With r²SCAN, we obtain for ordered Cd0.2Hg0.8Te (space group I-4, no. 82) a volume per atom of 35.5 Å3/atom. With optB86b-vdW, we obtain for MoFeIr2 (space group P4/mmm, no. 123) (uniaxial [001] strain of +2.4%) a volume per atom of 13.7 Å3/atom. With PBE0@PBE, we obtain for Mo4SeTe7 (space group P3m1) (-2.4% biaxial strain in the (0001) plane) a calculated band gap Eg of 1.68 eV. Calculations on Pd4Cu3Sn2 (space group C2/m, no. 12) (+2% (100) biaxial strain) with WC yield a DOS within ~0.2 eV of EF of 0.299 states/eV per atom.